First-principles data

Within RPBE on r²SCAN geometries, Zn interstitial migration in hexagonal HfB<sub>2</sub> in P6/mmm (remark: not checked against measurements; a lower path may be missing) is found to have an energy barrier for migration parallel to [001] of 3.50 eV, an upper bound on the 3D migration barrier of 3.63 eV and an activation energy for migration as a true interstitial, with no stop on a host atom's site of 0.26 eV.

Al diffusion via vacancies in cubic Al<sub>2</sub>Au in Fm-3m (self-diffusion) was studied in r²SCAN (remark: not checked against measurements; activation energies built on it missed their lab check), where its activation energy for migration in three dimensions equals 1.09 eV.

Al migration by the vacancy mechanism in TiSi in Pnma (on Si's site, paired with a vacancy of Si, axes b < c < a) was studied in optB86b-vdW on r²SCAN geometries (remark: not checked against measurements; activation energies built on it missed their lab check), where its energy barrier for migration parallel to [100] equals 2.82 eV, its upper bound on the 3D migration barrier equals 2.93 eV and its peak energy of the highest impurity–vacancy exchange step, measured from the most strongly bound impurity–vacancy pair equals 2.82 eV.

Vacancy-assisted K migration in trigonal Ta<sub>2</sub>N in P-31m (on Ta's site, paired with a vacancy of Ta) was studied in r²SCAN (remark: not checked against measurements; activation energies built on it missed their lab check), where its in-plane migration barrier, (001) plane equals 5.15 eV, its upper bound on the 3D migration barrier equals 5.44 eV and its peak energy of the highest impurity–vacancy exchange step, measured from the most strongly bound impurity–vacancy pair equals 4.48 eV.

Au interstitial migration in hexagonal MoP in P-6m2 was studied in optB86b-vdW on r²SCAN geometries (remark: not checked against measurements), where its in-plane migration barrier, (001) plane equals 1.28 eV, its activation energy for migration in three dimensions equals 2.04 eV, its solution energy at the highest saddle point, relative to bulk Au equals 8.32 eV, its relative energy of the true interstitial configuration, referenced to the most stable configuration with the atom on a host site equals 0.43 eV and its activation energy for migration as a true interstitial, with no stop on a host atom's site equals 1.61 eV.

Vacancy-assisted Re migration in cubic TiRu in Pm-3m (on Ru's site, paired with a vacancy of Ru) was studied in optB86b-vdW on r²SCAN geometries (remark: not checked against measurements; activation energies built on it missed their lab check), where its activation energy for migration in three dimensions equals 4.39 eV and its peak energy of the highest impurity–vacancy exchange step, measured from the most strongly bound impurity–vacancy pair equals 4.39 eV.

Within PBEsol on r²SCAN geometries, vacancy-assisted Ni migration in cubic Ag in Fm-3m (on Ag's site, paired with a vacancy of Ag) (remark: not checked against measurements) is found to have an activation energy for migration in three dimensions of 1.03 eV, a peak energy of the highest impurity–vacancy exchange step, measured from the most strongly bound impurity–vacancy pair of 1.03 eV and a vacancy–solute binding energy, positive for attraction of 0.03 eV.

Within r²SCAN, Sn interstitial migration in cubic HfN in Fm-3m (remark: not checked against measurements) is found to have an activation energy for migration in three dimensions of 3.20 eV, a solution energy at the highest saddle point, relative to bulk Sn of 16.36 eV, a relative energy of the true interstitial configuration, referenced to the most stable configuration with the atom on a host site of 2.82 eV and an activation energy for migration as a true interstitial, with no stop on a host atom's site of 0.52 eV.

diffusion of the pair of substitutional Al and a vacancy on Si sites in bulk tetragonal WSi2 was studied in RPBE (remark: the same calculation in r2SCAN missed its lab check), where its activation energy for migration equals 0.61 eV.

Ca migration by the vacancy mechanism in ZrSi2 in Cmcm (on Si's site, paired with a vacancy of Si, axes c < a < b) was studied in PBEsol on r²SCAN geometries (remark: not checked against measurements; activation energies built on it missed their lab check), where its energy barrier for migration parallel to [100] equals 1.74 eV, its upper estimate of the hopping barrier for two-dimensional migration within the (010) plane equals 1.80 eV, its upper bound on the 3D migration barrier equals 2.74 eV and its peak energy of the highest impurity–vacancy exchange step, measured from the most strongly bound impurity–vacancy pair equals 1.74 eV.

Within HSE06, As migration by the interstitial mechanism in rhombohedral LaAlO3 in R-3c (path: the lowest for long-range travel, charge +3) (remark: an unconfirmed saddle; not checked against measurements) is found to have a migration energy barrier of 1.38 eV.

Within RPBE, Si<sub>i</sub> in tetragonal MoSi<sub>2</sub> in I4/mmm (remark: the same calculation in r2SCAN missed its lab check on diffusion in compounds) is found to have a migration barrier in the basal plane of 0.33 eV.

diffusion of the interstitial H in bulk C54 TiSi2 was studied in rev-vdW-DF2 (remark: the same calculation in r2SCAN missed its lab check), where its activation energy for migration equals 0.41 eV.

Cr interstitial migration in cubic NiSi<sub>2</sub> in Fm-3m was studied in optB86b-vdW on r²SCAN geometries (remark: not checked against measurements), where its activation energy for migration in three dimensions equals 4.55 eV and its solution energy at the highest saddle point, relative to bulk Cr equals 4.52 eV.

Within r²SCAN, Au migration by the vacancy mechanism in IrSi in Pnma (on Si's site, paired with a vacancy of Si, axes b < a < c) (remark: not checked against measurements; activation energies built on it missed their lab check) is found to have an energy barrier for migration parallel to [010] of 1.07 eV, an upper bound on the 3D migration barrier of 2.17 eV and a peak energy of the highest impurity–vacancy exchange step, measured from the most strongly bound impurity–vacancy pair of 0.35 eV.

Ta migration by the interstitial mechanism in Ni3Si in Pm-3m was studied in r²SCAN (remark: not checked against measurements; a lower, disordered structure isn't counted), where its activation energy for migration in three dimensions equals 2.16 eV and its solution energy at the highest saddle point, relative to bulk Ta equals 6.27 eV.